Computed values

Compound	System	Functional	Remark	Result
O vacancy in the interfacial region of orthorhombic HfO2(100) on amorphous SiO2	5.0 Å into the amorphous SiO2 from interface 1, total charge 0, reaction: Si-Si + a free H atom → Si• + H-Si, or a bridge of H	hybrid DFT (HSE06)	one path at one site in one model; an end point may not be fully relaxed; may include a change elsewhere in the stack; not checked against measurements	energy of the initial state relative to the neutral site alone and an isolated H atom 0.04 eV
near-interface O vacancy in a-SiO2/β-Ga2O3(-201)	5.1 Å into the amorphous SiO2 from interface 1, total charge 0, reaction: Si-Si + a free H atom → Si• + H-Si, or a bridge of H	hybrid DFT (HSE06)	one path at one site in one model; not checked against measurements	energy of the initial state relative to the neutral site alone and an isolated H atom 0.19 eV; E_TS relative to the isolated neutral site and a free H atom 0.22 eV; E_fin relative to the isolated neutral site and a free H atom -1.08 eV